First-principles data

According to PBEsol on r2SCAN geometries, the recoil ejection of SiCl3 from the surface of Si₀.₅Ge₀.₅(100)(2×1) with one H at each end of every dimer, after taking up 3.3 × 10¹⁴ HCl/cm² (kick along the outward normal to the group SiCl3 as a whole, which has 1 Si-Ge bond to the surface and whose Si lies 1.19 Å below the highest atom, 1.22 nm² cell at 0 K) (remark: not checked against measurements) has a frozen-atom removal energy (to take neutral SiCl3 far away with every atom frozen) of 2.81 eV.
According to DFT (r2SCAN), the recoil ejection of F from the surface of initially bare TiN(100), then modified (N replaced by 3 F: 5.6 per nm²) (kick along the outward normal to the F atom, which has 1 F-Ti bond to the surface and lies 0.02 Å below the highest atom, 0.71 nm² cell at 0 K) (remark: not checked against measurements) has a frozen-atom removal energy (to take neutral F far away with every atom frozen) of 6.20 eV.
According to r2SCAN+rVV10 on r2SCAN geometries, the recoil ejection of H from the surface of initially clean Si(100)-p(2×2) (asymmetric dimers) with 1.7 HF/nm² added (kick along the outward normal to the H atom, which has 1 H-Si bond to the surface and lies 0.07 Å below the highest atom, 1.18 nm² cell at 0 K) (remark: the same calculation in r2SCAN missed its lab check on differences between elements' cohesive energies) has a frozen-atom removal energy (to take neutral H far away with every atom frozen) of 3.50 eV.
According to RPBE on r2SCAN geometries, the recoil ejection of O from the surface of bare α-quartz SiO2(0001), closed by siloxane bridges (kick along the outward normal to the O atom, which has 2 O-Si bonds to the surface and is outermost, 1.44 nm² cell at 0 K) (remark: not checked against measurements) has a frozen-atom removal energy (to take neutral O far away with every atom frozen) of 8.29 eV.
At the DFT (r2SCAN) level, the recoil ejection of MoO from the surface of monolayer of MoS2, then modified (S replaced by O: 2.9 per nm²) (kick along the outward normal to the group MoO as a whole with ligands that it shared with its neighbours, which has 4 Mo-S, 1 Mo-O and 2 O-Mo bonds to the surface and whose Mo lies 1.66 Å below the highest atom, 1.40 nm² cell at 0 K) (remark: not checked against measurements) shows a frozen-atom removal energy (to take neutral MoO far away with every atom frozen) of 15.39 eV.
According to DFT (r2SCAN), the recoil ejection of OH from the surface of hydroxylated monoclinic HfO2(-111), with 2.3 terminal OH and 2.3 bridging OH per nm² (kick along the outward normal to the group OH as a whole, which has 1 O-Hf bond to the surface and whose O lies 0.57 Å below the highest atom, 1.31 nm² cell at 0 K) (remark: not checked against measurements) has a frozen-atom removal energy (to take neutral OH far away with every atom frozen) of 5.96 eV.
At the DFT (r2SCAN) level, the recoil ejection of Cl from the surface of initially clean W(110) with 4.7 Cl atoms added per nm² (kick along the outward normal to the Cl atom, which has 3 Cl-W bonds to the surface and is outermost, 0.85 nm² cell at 0 K) (remark: this method missed its lab check on differences between elements' cohesive energies) shows a frozen-atom removal energy (to take neutral Cl far away with every atom frozen) of 4.26 eV.
At the RPBE on r2SCAN geometries level, the recoil ejection of Cl from the surface of initially clean Al(111) with 4.8 Cl atoms added per nm² (kick along the outward normal to the Cl atom, which has 1 Cl-Al bond to the surface and is outermost, 0.83 nm² cell at 0 K) (remark: the same calculation in r2SCAN missed its lab check on differences between elements' cohesive energies) shows a frozen-atom removal energy (to take neutral Cl far away with every atom frozen) of 4.76 eV.